DFT results

[HSE06-D3//r2SCAN+rVV10] ZrCl4 adsorbed on α-cristobalite SiO2(101) with 4.9 Si-CH3 per nm², molecular adsorption, coverage 0.61 nm⁻² (remark: not checked against measurements): adsorption energy, defined as E(adsorbate/surface) − E(surface) − E(free adsorbate) = -0.45 eV